First-principles data

Within RPBE//rev-vdW-DF2, the Si2H6* → SiH3SiH2* + H* step on an Ru(10-15) slab with 2.4 Me-amd per nm² already adsorbed (1.69 nm² cell, Me-amd: N,N'-dimethylacetamidinate) (remark: an adsorbate has partly split; an adsorbed state may be short-lived) is found to have a reverse reaction barrier with respect to separately adsorbed products of 0.39 eV. SiHCl3* dissociation to SiHCl2* and Cl* on CH3CH(CH3)O-precovered (4.4 nm⁻²), Si-terminated C54-TiSi2(111) (supercell area of 1.36 nm²) was studied in RPBE//rev-vdW-DF2 (remark: the surface itself rearranges; the layer rearranges into a higher form than its reference, and a lower one may exist; an adsorbed state may be short-lived; the layer has a lower arrangement that the search missed; counts from the reactant's rearranged layer; the search may have missed a lower arrangement of the layer; the barrier may be too low, as DFT didn't follow the whole path; a lower path may have been missed), where its reverse reaction barrier with respect to separately adsorbed products equals 0.48 eV. Within RPBE//rev-vdW-DF2, Si2H6* → SiH3SiH2* + H* on the Ni-terminated (100) surface of δ-Ni2Si (b < a < c setting) with 2.9 PF3/nm² preadsorbed (supercell area of 1.05 nm²) (remark: the layer rearranges into a higher form than its reference, and a lower one may exist) is found to have a reverse reaction barrier with respect to separately adsorbed products of 0.17 eV, an ETS relative to the gas-phase reactant of -1.43 eV and a ΔETS relative to the clean surface (gas-phase reference for both) of 0.59 eV. Within r2SCAN+rVV10//rev-vdW-DF2, the decomposition of SiH2I2* to SiHI2* + H* over silicon-terminated tetragonal WSi2(112) with preadsorbed oxygen (12.9 atoms/nm²) (supercell area of 1.24 nm²) (remark: the same calculation in rev-vdW-DF2 missed its lab check on clean surfaces' barriers; the surface itself rearranges; may include a further rebuilding of the surface) is found to have a reverse reaction barrier with respect to separately adsorbed products of 1.68 eV and an ETS relative to the gas-phase reactant of 0.44 eV.